Simulation summary

Crystal  Symmetry  Functional  Remark  Formation enthalpy [eV atom⁻¹]
GeMgO2  Cm, no. 8  DFT (LDA)  doubtful: it includes the strain energy of another functional's geometry  -2.10
KScSn2O6  Amm2  DFT-PBE  -  -1.93